DFT results

crystal & space group & system & functional & remark & result \\
\hline
Ag in place of one Rh atom 1.8 Å below the Rh(100) surface & - & - & RPBE on rescaled rev-vdW-DF2 geometries & the same calculation in rev-vdW-DF2 missed its lab check on pure metals & substitution energy (Ag taken from solid Ag, Rh returned to solid Rh) 1.22 eV; segregation energy (from the like site 3.7 Å deep, negative if this site is favored) 0.13 eV \\
CH$_{3}$CHCH$_{2}$* → CH$_{3}$CCH$_{2}$* + H* on the Mo/N-terminated β-Mo$_{2}$N(001) surface & - & - & r2SCAN+rVV10//rev-vdW-DF2 & not checked against measurements & reaction energy (each species adsorbed separately) -0.07 eV \\
P replacing Co at the Σ5 (310) symmetric tilt boundary about [001] in fluorite-structured CoSi$_{2}$ & - & site of lowest segregation energy, one solute atom per 0.89 nm² & r2SCAN & - & shortest P-Co distance from the solute 2.25 Å; shortest P-Si distance from the solute 2.38 Å; Bader charge of the P solute -0.74 e; Voronoi volume of the P solute 13.6 Å³ \\
N$_{2}$ adsorbed on the clean, buckled-dimer Si(100)-p(2×2) surface & - & molecular adsorption, coverage 0.85 nm⁻² & HSE06-D3//r2SCAN+rVV10 & the same calculation in r2SCAN+rVV10 missed its lab check & adsorption energy (negative if bound) -0.13 eV \\
GaInZnO$_{4}$ & #160 & substitutional N impurity at the O site ($\mathrm{N_{O}}$), 1×10^20 uncharged defects per cm³, each with 1 unpaired electron, at O positions with 3 Ga and 1 Zn in the first shell, ordered lattice, mean over all directions & r2SCAN + T-matrix and Boltzmann transport & this method missed its lab check; leaves out scattering by the defect's spin or reorientation; the real, disordered material conducts heat much less well & lattice thermal conductivity at 300 K (with only the defect's mass change) 24.8 W/(m K); lattice thermal conductivity at 300 K (with only the defect's force-constant change) 24.3 W/(m K) \\
complexation equilibrium [HfF(OH)(H$_{2}$O)$_{5}$]²⁺ + HF ⇄ [HfF$_{2}$(H$_{2}$O)$_{6}$]²⁺ in water & - & - & PBE0-D3(BJ)/SMD//B3LYP-D4 with no outer waters & not checked against measurements, and ωB97M-V/SMD's mean absolute error on binding constants is 8.1 log units & log10 of the equilibrium constant at 25 °C 7.3 \\
gas-phase reaction InH2(NEtMe) → InH2(NHMe) + C2H4 & - & - & transition-state theory on ωB97M(2)//PBE0-D3(BJ) & not checked against measurements & log10 of the high-pressure rate constant in s⁻¹ (200 °C) -17.4; log10 of the high-pressure rate constant in s⁻¹ (300 °C) -11.9; log10 of the high-pressure rate constant in s⁻¹ (400 °C) -8.1 \\
thermal ALD of Al3Ta on Al-terminated Al3Ta(110) from TaF5, then Al(C2H5)3 & - & doses: 10 Pa for 2 s then 100 Pa for 10 s, with 5 s purges & a mean-field microkinetic model on r2SCAN+rVV10//rev-vdW-DF2 (worse than guessing on published processes) & this model missed its lab check; growth, off the film's composition; the co-reactant alone keeps depositing its own metal & net Al growth per cycle (200 °C) 2.4 atoms/nm²; net Ta growth per cycle (200 °C) 3.5 atoms/nm² \\
hydroxyl-covered wurtzite-type ZnO(0001) bearing 5.6 bridge-bonded OH groups per square nanometer & - & surface Zn atom (bonded to 4 O; 1.3 Å below the adsorbate-free surface's top heavy atom; one of 3 alike) beside reacted GaMe3 (split into C2H6Ga (on O) and CH3 (on Zn)), 0.92 nm⁻² coverage & HSE06 ΔSCF on r2SCAN+rVV10 geometries & its lab check passed, but had no case like this; the slab has an unscreened polarization field; the slab's own field lowers the top's lines by roughly 0.2 eV against the substrate's; other products may be lower & core-level Zn 2p3/2 binding-energy shift (relative to the substrate's own line) 0.70 eV \\
wurtzite GaN doped with 8.33% Sc on the cation sites & - & (0001) thin film under +3% biaxial strain, one quasirandom Ga$_{44}$Sc$_{4}$N$_{48}$ supercell & r2SCAN+rVV10 & - & mean Born effective charge of Ga (perpendicular to c) 2.70 e; mean Born effective charge of Ga (along c) 2.80 e; mean Born effective charge of Sc (perpendicular to c) 2.93 e; mean Born effective charge of Sc (along c) 3.41 e; mean Born effective charge of N (perpendicular to c) -2.72 e; mean Born effective charge of N (along c) -2.85 e \\
the aqueous reaction HF + Y(OH)2(OYF(OH)(H2O))(H2O) → YF2(OH)(H2O) + Y(OH)3(H2O) & - & undissociated molecules at 1 mol/L in pure water, no explicit solvent & DLPNO-CCSD(T)/CBS//B3LYP-D4 plus ωB97M-V/SMD solvation & checked against only a few measurements; the continuum hydrates HF too weakly & Gibbs energy of reaction at 25 °C -30.9 kJ/mol \\
Pt & Fm-3m & free-standing 0.9 nm thick (111) film, 4 atomic layers, 300 K, current along [1-21] & r2SCAN on rescaled PBEsol geometries & not checked against measurements & ballistic conductance per width 21.1 G₀/nm; ballistic conductance per cross-sectional area 1.79 ×10¹⁵ S/m²; ratio to the bulk's ballistic conductance per area 0.871; ratio to the bulk's conductivity (at the same constant relaxation time) 0.776 \\
alpha-Si$_{3}$N$_{4}$ & - & interstitial Pt ($\mathrm{Pt_{i}}$) & r2SCAN with HSE06 band edges & a lower state may be missing; spin-orbit coupling matters here, and is left out; less sure for a partly filled d or f shell; a charge may not be stable; an unsure finite-size correction; the carriers may be the host's own; the host's gap may be too narrow & transition level above valence band (-2/-4) 6.02 eV; transition level below conduction band (-2/-4) 0.11 eV \\
amorphous In-Ga-Zn oxide (In:Ga:Zn = 3:1:1) & - & In atom (bonded to 5 O; 2.69 Å from the defect) at an O vacancy holding two H (charge 0; as two H on metals; the missing O was bonded to 3 In and 1 Ga; nearest metals Ga at 1.8 Å, In at 2.3 Å, In at 2.7 Å, In at 2.7 Å and In at 3.4 Å) & r2SCAN & not checked against measurements; a learned potential made the glass; with the core hole its sign may differ & initial-state In 1s binding-energy shift (relative to its element's mean in the defect-free film) 0.33 eV; initial-state In 1s binding-energy shift (relative to the same atom without the defect) 0.08 eV \\
atomic Cl adsorbed on Si-terminated C54-TiSi2(111) precovered with 3.7 N(CH3)2 per nm² & - & 1.36 nm² cell & optB88-vdW//rev-vdW-DF2 & the same calculation in rev-vdW-DF2 missed its lab check on clean surfaces & adsorption energy (negative if bound) -3.42 eV; change in adsorption energy from the clean surface (positive if weaker) -0.17 eV \\
gaseous Hf(NMe2)2(OMe) & - & name: bis(dimethylamido)(methoxo)hafnium & ωB97M-V without VV10//ωB97X-D3(BJ) & not checked against measurements & mean static electronic polarizability 21.5 Å³ \\
interstitial C at the asymmetric 64° grain boundary (8 -9 1 12)/(3 2 -5 -18) in hcp Ru & - & site ranked 2 of 106 from the most stable by a learned potential, 0.8 solute atoms per nm² & RPBE & not checked against measurements & segregation energy from its most stable site in bulk Ru (negative if bound) -1.28 eV \\
amorphous In-Ga-Zn oxide (In:Ga:Zn = 5:1:6) & - & In atom (neighbours O at 2.00, 2.06, 2.09 and 2.13 Å; nearest metal Zn at 3.06 Å; 2.46 Å from the defect) at an O vacancy (charge +1; the missing O was bonded to 3 In and 1 Zn; nearest metals Zn at 1.8 Å, In at 2.3 Å, In at 2.5 Å, In at 2.8 Å and In at 2.9 Å) & r2SCAN & not checked against measurements; a learned potential made the glass; it may ionize in a larger cell; this method's Ga and In couplings were 30 to 70% too small in two measured radicals; the isotropic part lacks core polarization; this form is never the stable one in HSE06 & isotropic ¹¹⁵In hyperfine coupling 117 MHz; principal ¹¹⁵In hyperfine value (smallest in size) 111 MHz; principal ¹¹⁵In hyperfine value (middle in size) 112 MHz; principal ¹¹⁵In hyperfine value (largest in size) 127 MHz \\
polar orthorhombic (Pca21) ZrO$_{2}$ with Ge on 3.12% of the cation sites and Ti on 3.12% of the cation sites & - & zero stress, single Zr$_{30}$GeTiO$_{64}$ SQS, single domain, axis 1 ∥ long axis, axis 3 ∥ P (fluorite reference) & r2SCAN & not checked against measurements & piezoelectric constant d33 -2.0 pm/V; piezoelectric constant d31 -8.4 pm/V; piezoelectric constant d32 -3.1 pm/V; piezoelectric constant d15 -8.1 pm/V; piezoelectric constant d24 12.0 pm/V; piezoelectric constant d33,f of a clamped film (along c) -4.79 pm/V \\
bare W(110) & - & C atom (in C2H5Zn; bonded to 3 H and C) of reacted ZnEt2 (split into C2H5Zn (on W) and C2H5 (on W)), coverage 0.88 per nm² & r2SCAN ΔSCF on r2SCAN+rVV10 geometries & its lab check passed, but had no case like this; other products may be lower; a charge-transfer final state, so the main line may lie higher & core-level C 1s binding energy (from the Fermi level, calibrated to one measured line) 284.27 eV \\
the gas-phase dissociative electron attachment e⁻ + TiCl2Br → TiCl2 + Br⁻ & - & - & B2GP-PLYP-D3(BJ)//ωB97X-D3(BJ) & not checked against measurements & thermochemical threshold energy at 0 K 0.60 eV \\
a-SiO$_{2}$ slab carrying 1.4 free OH per nm² of surface & - & etch step (*O)3Si(OH) + HF(g) + H2O(g) → (*O)3SiF + H2O(g) + H2O(g) (HF replacing OH, with H2O as the proton's relay), Si site, reactant r(Si-O) = 1.62, 1.64, 1.64, 1.66 Å, rupture of the 1.62 Å bond, A$_{cell}$ = 1.45 nm² & RPBE//r2SCAN+rVV10 & r2SCAN+rVV10 missed its lab check on barriers; one patch of a glass that a learned potential made; one site of one small amorphous model; other bonds change too; the surface is metastable, as it has a lower form & transition-state energy (relative to the separated reactants) 0.46 eV; reverse barrier (from the adsorbed products) 0.66 eV; overall barrier (largest rise from any state to a later one, desorption included) 0.52 eV \\
gaseous Si(NMe2)3(OMe) & - & name: tris(dimethylamino)(methoxy)silane & binary-encounter-Bethe (BEB) theory on Hartree-Fock orbitals with an ωB97M-V threshold & not checked against measurements & total electron-impact ionization cross section at 8 eV 0.0121 Å²; total electron-impact ionization cross section at 10 eV 0.465 Å²; total electron-impact ionization cross section at 12 eV 1.32 Å²; total electron-impact ionization cross section at 15 eV 3.35 Å²; total electron-impact ionization cross section at 20 eV 9.29 Å²; total electron-impact ionization cross section at 30 eV 18.9 Å² \\
HfO$_{2}$/SiO$_{2}$ (La-doped) on Si(001) & - & O atom (bonded to 2 Hf at 1.91 to 1.97 Å with an angle of 144°; 2.3 Å into the amorphous HfO2 from the SiO2/HfO2 interface nearest the channel's upper face) in a stack & PBEsol ΔSCF on HSE06 geometries & atoms' shifts narrowly missed their lab check; one small model of the interface; includes this model's interface dipole & core-level O 1s binding-energy shift (relative to the mean line inside the amorphous SiO2 on the channel's upper face) -2.64 eV; initial-state part of the O 1s shift (relative to the mean line inside the amorphous SiO2 on the channel's upper face) -1.37 eV; final-state (screening) part of the O 1s shift (relative to the mean line inside the amorphous SiO2 on the channel's upper face) -1.27 eV \\
perovskite CaHfO3 & - & (111) film at 0% biaxial strain, space group P21/c, pseudocubic axes a ≤ b ≤ c, single domain at 0 K and fixed strain & r2SCAN+rVV10 with PBEsol's Born charges and ε∞ & not checked against measurements & lowest principal static permittivity 24.3; middle principal static permittivity 25.7; highest principal static permittivity 36.2 \\
neutral loss of OH on electron ionization of gaseous Lu(OH)$_{3}$ (products: Lu(OH)$_{2}$⁺ + OH + 2 e⁻) & - & - & B2GP-PLYP-D3(BJ)//ωB97X-D3(BJ) & not checked against measurements & thermochemical threshold energy at 0 K 11.23 eV \\
non-crystalline TiSi$_{2}$O$_{6}$ & - & one H2 molecule, at rest in the lowest-energy site of one cell, centered 3.13 Å from the nearest atom of the pristine glass, shortest contact H–O 2.84 Å & r2SCAN+rVV10 & a learned potential made the glass & harmonic wavenumber of the guest with the glass held still (highest mode) 4340 cm-1; harmonic wavenumber of the guest with the glass held still (2nd highest mode) 260 cm-1; harmonic wavenumber of the guest with the glass held still (3rd highest mode) 240 cm-1; harmonic wavenumber of the guest with the glass held still (4th highest mode) 210 cm-1; harmonic wavenumber of the guest with the glass held still (5th highest mode) 130 cm-1 \\
bare TiN(100) & - & surface Ti atom (bonded to 5 N, and to N of the adsorbate; 0.1 Å below the adsorbate-free surface's top heavy atom) beside intact adsorbed SiMe3(NMe2), coverage 0.86 per nm² & r2SCAN on r2SCAN+rVV10 geometries & - & Bader charge of Ti (ground state) 1.85 e; Bader charge of Ti (with the core hole, counting its charge) 1.47 e \\
monoclinic HfO$_{2}$(-111) hydroxylated to 2.3 bridged and 2.3 terminal OH groups/nm² & - & Si atom (bonded to 4 Cl, and to O of the surface) of intact adsorbed SiCl4, 0.76 nm⁻² coverage & HSE06 ΔSCF on r2SCAN+rVV10 geometries & its lab check passed, but had no case like this; at best metastable, as a reacted form is lower & core-level Si 2p3/2 binding energy (from the vacuum level of the adsorbate-free surface, calibrated to one measured line) 108.98 eV \\
ligand redistribution RuCl2(CO)3(g) + Si2H6(g) → RuHCl(CO)3(g) + SiH3SiH2Cl(g) & - & - & transition-state theory with Eckart tunneling on ωB97M-V//ωB97X-D3(BJ) & not checked against measurements; overstated, as the saddle lies below the reactants & log10 of the reaction probability per collision (100 °C, high-pressure limit) 0.0; log10 of the reaction probability per collision (200 °C, high-pressure limit) -0.1; log10 of the reaction probability per collision (300 °C, high-pressure limit) -0.7; log10 of the reaction probability per collision (400 °C, high-pressure limit) -1.4 \\
gaseous SeH(OiPr) & - & name: hydrido(isopropoxo)selenium & ωB97X-D3(BJ) & - & Se-H distance (center to ligand) 1.475 Å; Se-O distance 1.786 Å; H-Se-O angle 98 degrees \\
[Fe(NH$_{3}$)(H$_{2}$O)$_{5}$]²⁺ = [Fe(NH$_{3}$)(OH)(H$_{2}$O)$_{3}$]⁺ + H$_{2}$O + H⁺ (aqueous) & - & - & ωB97M-V/C-PCM//B3LYP-D4 with no outer waters and a literature proton hydration energy & the same calculation in ωB97M-V/SMD missed its lab check & pKa at 25 °C 7.4 \\